First-principles data

Crystal & Symmetry & System & Theory & Remark & Result \\
\hline
bare (111)-oriented aluminum surface & - & Cl atom (bonded to Ti; one of 2 alike) of intact adsorbed TiCl4, coverage = 0.91/nm2 & r²SCAN+rVV10 & - & bond length Cl-Ti 2.30 Å; height above the adsorbate-free surface's top heavy atom 3.0 Å \\
free-standing fluorite (Fm-3m) CeO2(100) slab with 6 cation layers & - & double-sided H2O adsorption, 2 per side per 29 Å² cell & r²SCAN+rVV10 & not checked against measurements & energy relative to the bulk cubic (fluorite, Fm-3m) phase and free H2O at 0 K 0.7 meV per cation \\
BN & F-43m & Si on N's site & r2SCAN meta-GGA & this charge state isn't settled & distance from the Si atom to its nearest neighbour, B (charge +3) 1.80 Å; displacement of the Si atom from the lattice site (charge +3) 0.09 Å; distance from the Si atom to its nearest neighbour, B (charge +2) 1.87 Å; displacement of the Si atom from the lattice site (charge +2) 0.00 Å; distance from the Si atom to its nearest neighbour, B (charge +1) 1.80 Å; displacement of the Si atom from the lattice site (charge +1) 0.03 Å \\
polar orthorhombic (Pca21) HfO2 with La on 12.5% of the cation sites, Ce on 6.25% of the cation sites and compensating vacancies on 3.12% of the O sites & - & stress-free, one quasi-random Hf26La4Ce2O62 cell & r2SCAN meta-GGA & the polar phase is strongly distorted & mean static permittivity (at fixed strain) 26.1; static permittivity along the long axis a (at fixed strain) 23.0; static permittivity along b (at fixed strain) 27.1; static permittivity along the polar axis c (at fixed strain) 28.3 \\
Sc-substituted GaN in the rocksalt structure (Sc cation-site fraction 45.8%) & - & zero pressure, one Ga26Sc22N48 SQS & DFT-LDA & the same calculation in r2SCAN+rVV10 missed its lab check & energy relative to the wurtzite phase 147.7 meV per formula unit \\
amorphous Si3N4 with 4.3 NH2 and 4.3 NH per nm² & - & etch step (*N)3Si(NH2) + HF(g) + H2O(g) → (*N)3SiF + H2O(g) + NH3(g) (HF replacing NH2, with H2O as the proton's relay), at the Si that starts bonded to N at 1.73, N at 1.73, N at 1.79 and N at 1.79 Å, whose 1.73 Å bond breaks, 1.16 nm² cell & RPBE//r²SCAN+rVV10 & r2SCAN+rVV10 missed its lab check on barriers; a higher saddle may lie on the way; its edge-sharing tetrahedra may be unusually reactive; one patch of a glass that a learned potential made; one site of one small amorphous model; the saddle covers only a later part of the step; the saddle covers only part of the step; the surface is metastable, as it has a lower form & reverse barrier (from the adsorbed products) 1.55 eV \\
cubic InAs & F-43m & 1/2[1-10](111) slip, glide set & LDA on r²SCAN geometries & not checked against measurements & unstable stacking fault energy (relaxed only along the normal) 2819 mJ/m² \\
amorphous SiO2 with free OH at a surface density of 1.4 groups/nm² & - & one impact of a neutral 25 eV Ar atom, incident along the normal, on a line that passes 1.52 Å from O 3.6 Å below the top and 1.12 Å from O 6.3 Å below the top, slab at 0 K, at the moment of the greatest force on the projectile & r²SCAN molecular dynamics & one trajectory, not a mean; a learned potential made the glass & force on the projectile 28.1 eV/Å; distance from the projectile to the nearest Si atom 1.66 Å; depth of the projectile (below the host's highest atom, negative above it) 5.15 Å \\
ZnEt2 adsorbed on fluorinated rutile TiO2(110), with 5.2 terminal F and 5.2 bridging F per nm² & - & coverage 0.87 per nm², reacted: its Zn on 2 F and 1 O, rearranged, and in the adsorbate 1 Zn-C bond opened and 1 Zn-H and 1 C-C bonds formed & rev-vdW-DF2//r²SCAN+rVV10 & not checked against measurements; depends on the slab's thickness; the surface is metastable, as it has a lower form; other products may be lower & reactive adsorption energy from the gas (negative if exothermic) -2.32 eV \\
CoH_ads → Co_ads + H_ads on CoSi2(111), Si-terminated & - & - & RPBE//rev-vdW-DF2 & this method puts whole depositions too far uphill & reaction energy (each species adsorbed separately) -0.20 eV \\
pair of neutral La and Lu atoms in vacuum & - & lowest state found, E(AB) − E(A) − E(B) & scalar-relativistic MP2 & not checked against measurements & interaction energy (2.4 Å apart) -1.224 eV; interaction energy (2.6 Å apart) -1.538 eV \\
pair of neutral Ga and Rb atoms in vacuum & - & lowest state found, E(AB) − E(A) − E(B) & scalar-relativistic Hartree-Fock & not checked against measurements & interaction energy (1.2 Å apart) 63.95 eV; interaction energy (1.3 Å apart) 44.56 eV; interaction energy (1.4 Å apart) 31.39 eV; interaction energy (1.5 Å apart) 22.39 eV; interaction energy (1.6 Å apart) 16.18 eV; interaction energy (1.8 Å apart) 8.778 eV \\
free-standing ZrO2 slab (parent phase: monoclinic P21/c, orientation: (010), cation layers: 6) & - & p(1×2) cell, clean slab & r²SCAN+rVV10 & not checked against measurements & mean cation Bader charge in cation layer 1 (counted from the surface, mean of both faces) 2.62 e; mean cation Bader charge in cation layer 2 (counted from the surface, mean of both faces) 2.66 e; mean cation Bader charge in cation layer 3 (counted from the surface, mean of both faces) 2.67 e \\
orthorhombic NiSi & Pnma & Pt randomly substituted for Ni, Ni-site fraction 24%, overall site fraction 12.0/100 & LDA on PBEsol geometries & - & density of states at the Fermi level 0.28 states/(eV atom) \\
reduced-density amorphous InGaZnO4 (ρ = 5.53 g cm⁻³) & - & O atom (neighbours Ga at 1.81 Å (which has 4 O), Zn at 1.92 Å (4 O), In at 2.17 Å (4 O); 3.32 Å from the defect) at an O vacancy (charge 0; the missing O was bonded to 2 In and 1 Ga; nearest metals In at 1.5 Å, Ga at 1.7 Å, In at 2.5 Å, Zn at 3.2 Å and In at 3.5 Å) & r²SCAN ΔSCF & not checked against measurements; a learned potential made the glass & core-level O 1s binding-energy shift (relative to its element's mean in the defect-free film) 0.20 eV \\
amorphous In-Zn oxide (In:Zn = 1:5) & - & Zn atom (bonded to 5 O at 1.95 to 2.24 Å), defect-free, quenched sample 2 & r²SCAN with semicore states & such values missed their lab check; a learned potential made the glass & quadrupole coupling C_Q of ⁶⁷Zn -18.4 MHz \\
gaseous V(NH2)2 & - & name: diamidovanadium & binary-encounter-Bethe (BEB) theory on Hartree-Fock orbitals with an ωB97M-V threshold & not checked against measurements; Hartree-Fock's electronic state may differ from DFT's & electron-impact ionization rate coefficient (Maxwellian electrons, kT = 2 eV) 4.8e-16 m³/s; electron-impact ionization rate coefficient (Maxwellian electrons, kT = 3 eV) 2.9e-15 m³/s; electron-impact ionization rate coefficient (Maxwellian electrons, kT = 5 eV) 1.6e-14 m³/s; electron-impact ionization rate coefficient (Maxwellian electrons, kT = 10 eV) 7e-14 m³/s \\
K interstitial in a-Al2O3 & - & EF − E_VBM = Eg/2 & HSE06 on r²SCAN geometries & not checked against measurements; a learned potential made the glass & most stable charge state 1 e \\
the reaction COOH* → CO* + OH* on Al-terminated Al3Ti(110) & - & - & optB88-vdW//rev-vdW-DF2 & not checked against measurements & reaction energy (each species adsorbed separately) -1.24 eV \\
Si-doped monoclinic ZrO2 (P21/c) with 12.5% of cation sites substituted & - & zero pressure, one Zr28Si4O64 SQS & r²SCAN+rVV10 & the monoclinic phase is strongly distorted; a more distorted form of the stress-free monoclinic phase is lower & mean static permittivity (at fixed strain) 21.7; lowest principal static permittivity (at fixed strain) 17.8; middle principal static permittivity (at fixed strain) 22.2; highest principal static permittivity (at fixed strain) 25.1 \\
reaction in which HF, acting with the H3O⁺ cation, splits the Sn–O bond of Sn(OH)3–OSi(OH)3 (a cluster model of tin silicate) in water & - & via initial addition of the incoming ligand to the metal, 1 M etchant as a preformed complex, 3 added explicit waters & ωB97M-V/SMD//B3LYP-D4 & this method missed its lab check; includes the metal's uptake of water; the metal may hold too few waters; forms with a further bridge, which can be much lower, were left out & electronic energy of the product complex relative to the separated reactants -161.8 kJ/mol \\
orthorhombic Si2CN4 & Aea2 & oxygen dopant on a nitrogen site, at the 8b Wyckoff position with 1 C nearest neighbours, average distance 1.21 Å & r²SCAN with HSE06 band edges & a further charge may be stable; this method missed its lab check & highest stable charge 1 e; lowest stable charge -1 e \\
an O vacancy holding one H in amorphous Ga2O3 & - & - & DD-PBE0 & a learned potential made the glass; not checked against measurements & standard deviation over sites of the lowest single-hop barrier (charge +1, from H on metal to a hydroxyl) 0.35 eV; standard deviation over sites of the lowest single-hop barrier (charge +1, H moves among the metals) 0.60 eV \\
TaI5* + SiCl3* -> TaI4* + SiCl3I* on Si-terminated TaSi2 (10-12) & - & - & r²SCAN+rVV10//rev-vdW-DF2 & this method puts whole depositions too far uphill & reaction energy (each species adsorbed separately) -0.01 eV \\